When NiAs-type SnAu (+0.5% uniaxial strain parallel to [0001]) is calculated with PBEsol, the lowest optical phonon at the zone centre (negative if imaginary) is 53.94 cm⁻¹. We ran r2SCAN on SnMo₃ (space group Pm3̄n) (using the Mo₃Al cell parameters) and found that its phonon-limited resistivity at 300 K is 13 μΩ cm. When AuGeTe₄ (space group C2/m) (-1.2% biaxial strain parallel to (010)) is calculated with r2SCAN, the density of states within about 0.2 eV of the Fermi level is 0.502 states/eV per atom, the energy relative to the unstrained cell is 1.745 meV/atom and the mean in-plane stress, positive in tension is -0.882 GPa. When ZnYPO (space group P4/nmm) is calculated with r2SCAN, the formation energy is -2.1 eV/atom. When ordered Ge₀.₅Si₂.₅C (space group Amm2) (using the SnSi₅C₂ cell parameters) is calculated with GFN1-xTB (tight binding) (remark: doubtful: it relaxed to a cell whose proportions differ from the given one's by over 8%), the density of states within about 0.2 eV of the Fermi level is 0.353 states/eV per atom. We ran HSE06 on Al₄NiCuRh₆ (space group I4/mmm) (-2.25% (100) biaxial strain, out-of-plane dimension fixed) and found that its net magnetic moment is 0.1 μB/atom. When Al₄GaInPd₄ (space group C2/m) (-3% uniaxial strain parallel to [001]) is calculated with CHGNet 0.3.0 (machine-learned potential), the energy relative to the unstrained cell is 0.969 meV/atom and the uniaxial stress, positive in tension is -0.456 GPa. When ordered Mo₀.₇₅W₀.₂₅O₃ (space group Cm) is calculated with HSE06, the calculated band gap is 2.4 eV. We ran HSE06 on Sr2LaYAg2Se6 (space group Cm) and found that its calculated band gap is 1.5 eV. We ran HSE06 on RuV₅Ge₂ (space group P4̄m2) and found that its formation energy is -0.6 eV/atom. When BiTeO (space group I4/mmm) is calculated with r2SCAN, the formation energy is -0.7 eV/atom. We ran r2SCAN on LaPt2Ge2 (space group I4/mmm) and found that its volume is 20 Å³/atom. When Li₄OI₂ (space group I4/mmm) is calculated with r2SCAN, the formation energy is -1.7 eV/atom. We ran PET-MAD-S 1.6 (machine-learned potential) on ZnMg₂C₃N₆ (space group C2/m) and found that its shear modulus (Hill average) is 42.16 GPa, its Young's modulus (Hill average) is 111.5 GPa, its highest zone-centre vibration of the computed cell is 2059 cm⁻¹, its energy of mixing from MgCN2 and ZnCN2 in the R-3m structure is 2.135 meV/atom, its Poisson's ratio (Hill average) is 0.322 and its longitudinal speed of sound in a polycrystal is 7.308 km/s. When ordered AuTe₀.₅S₀.₅ (space group Cmc2₁) is calculated with r2SCAN (remark: doubtful: it relaxed to a cell whose proportions differ from the given one's by over 8%; without LO-TO splitting), the highest zone-center phonon frequency is 282 cm-1. We ran EAM (force field) on L12 titanium trialuminide (-0.5% biaxial strain parallel to (001)) and found that its lowest optical phonon at the zone centre (negative if imaginary) is 228.4 cm⁻¹. When Al₄TeSe₃At₄ (space group P1) is calculated with HISS, the calculated band gap is 2.3 eV. When CdHg2ZnTe4 (space group P-4m2) is calculated with Stillinger-Weber (force field), the elastic constant C44 is 18.82 GPa, the Poisson's ratio (Hill average) is 0.334, the longitudinal speed of sound in a polycrystal is 3.100 km/s, the transverse speed of sound in a polycrystal is 1.548 km/s and the elastic Debye temperature is 162.3 K. We ran LAK on InPtMg (space group F4̄3m) and found that its formation energy is -0.7 eV/atom. When RhLiS₂ (space group P3̄m1) is calculated with PET-MAD-S 1.6+D3(BJ) (machine-learned potential), the formation energy is -1.1 eV/atom. When chalcopyrite magnesium silicon arsenide is calculated with r2SCAN, the lowest optical phonon at the zone centre (negative if imaginary) is 85.86 cm⁻¹, the mean electronic relative permittivity is 8.695 and the long-wavelength refractive index (mean over directions) is 2.949. We ran PBEsol on AuNbTaHf (space group I4/mmm) and found that its bulk modulus is 176 GPa. We ran LDA on CdAsS2Br (space group C2/m) and found that its calculated band gap is 1.1 eV. We ran BEEF-vdW on Li4Sr3Ge2N6 (space group C2/m) and found that its formation energy is -0.6 eV/atom.